We ran r²SCAN on Al2AgPtTi2 (P-6m2) and found that its resistivity times mean free path, ρλ (along c) is 4.970 10⁻¹⁶ Ω m².
We ran r2SCAN+SOC on La3ZnIn2 (P4/mmm) (+2.25% biaxial strain in the (001) plane) and found that its volume is 30.0 Å³/atom.
When NbLaS4 (P2/c) is calculated with r2SCAN+D3(BJ) (remark: doubtful: it includes the strain energy of another functional's geometry), the formation energy is -1.72 eV/atom.
When Ga2Pt3Sr (P6/mmm) is calculated with HSEsol+SOC, the density of states within about 0.2 eV of the Fermi level is 0.213 states/eV per atom.
We ran SevenNet-l3i5 (machine-learned potential) on ordered HfSi0.5Ge1.5N4 (C2/m) and found that its bulk modulus is 191 GPa.
When ordered Sc0.2In0.6Ga0.2N (R3m) (-2.25% biaxial strain in the (0001) plane) is calculated with LDA, the calculated band gap is 0.50 eV.
We ran SCAN on Al6AgIrTi (P4mm) (on the lattice of TiIrCuAl6) and found that its density of states within about 0.2 eV of the Fermi level is 0.366 states/eV per atom.
We ran GGA-PBEsol on SrZrPbO5 (P-1) and found that its bulk modulus is 74 GPa.